Simulation summary

Si: silicon with 1 Al and 1 F added, in charge state +1, structure a33fa4 was studied in r2SCAN, where its relative energy (starting structure = 0) equals -0.40 eV.